Within r²SCAN, Zr4Rh7Si6 [Im-3m] is found to have a ħω_p (intraband, unscreened) of 1.99 eV, a lowest plasmon frequency of 19.11 eV, a solar absorptance of an opaque sample of 47 %, a luminous transmittance of a 10 nm thick film of 20 % and a mean interband ε″ (800–2500 nm) of 16.
Within r²SCAN, SrPd2Si2 [Fddd] is found to have a ħω_p (intraband, unscreened) of 3.76 eV, a lowest unscreened intraband plasma energy over electric-field directions of 3.59 eV, a lowest plasmon frequency of 13.12 eV, a localised surface plasmon Q factor (−ε_1/ε_2) for 633 nm light of 0.84, a solar absorptance of an opaque sample of 39 % and a luminous transmittance of a 10 nm thick film of 50 %.
monoclinic Y2ScMg8 [No. 12] was studied in r²SCAN, where its ħω_p (intraband, unscreened) equals 3.09 eV, its lowest unscreened intraband plasma energy over electric-field directions equals 2.79 eV, its lowest plasmon frequency equals 11.32 eV, its localised surface plasmon Q factor (−ε_1/ε_2) for 633 nm light equals 0.55, its solar absorptance of an opaque sample equals 33 % and its luminous transmittance of a 10 nm thick film equals 26 %.
Within r²SCAN, tetragonal SrPd4Si4 [No. 137] is found to have a ħω_p (intraband, unscreened) of 3.66 eV, a lowest unscreened intraband plasma energy over electric-field directions of 3.47 eV, a lowest plasmon frequency of 16.65 eV, a solar absorptance of an opaque sample of 44 %, a luminous transmittance of a 10 nm thick film of 23 % and a width of the hyperbolic frequency range of 0.00 eV.
Within r²SCAN, tetragonal MgZr4Au5 [No. 123] is found to have a ħω_p (intraband, unscreened) of 5.81 eV, a lowest unscreened intraband plasma energy over electric-field directions of 4.94 eV, a lowest plasmon frequency of 12.42 eV, a localised surface plasmon Q factor (−ε_1/ε_2) for 633 nm light of 0.53, a solar absorptance of an opaque sample of 35 % and a luminous transmittance of a 10 nm thick film of 39 %.
Within r²SCAN, tetragonal SrNiAuGa2 [No. 129] is found to have a ħω_p (intraband, unscreened) of 4.76 eV, a lowest unscreened intraband plasma energy over electric-field directions of 3.27 eV, a lowest plasmon frequency of 12.44 eV, a localised surface plasmon Q factor (−ε_1/ε_2) for 633 nm light of 0.83, a solar absorptance of an opaque sample of 33 % and a luminous transmittance of a 10 nm thick film of 33 %.
orthorhombic Ca4Pt3Ge [No. 25] was studied in r²SCAN, where its ħω_p (intraband, unscreened) equals 3.26 eV, its lowest unscreened intraband plasma energy over electric-field directions equals 1.54 eV, its lowest plasmon frequency equals 11.22 eV, its solar absorptance of an opaque sample equals 51 %, its luminous transmittance of a 10 nm thick film equals 36 % and its width of the hyperbolic frequency range equals 0.00 eV.
Within r²SCAN, YRu2Ge3 [Cmcm] is found to have a ħω_p (intraband, unscreened) of 3.21 eV, a lowest unscreened intraband plasma energy over electric-field directions of 2.53 eV, a lowest plasmon frequency of 18.64 eV, a solar absorptance of an opaque sample of 50 %, a luminous transmittance of a 10 nm thick film of 27 % and a width of the hyperbolic frequency range of 0.00 eV.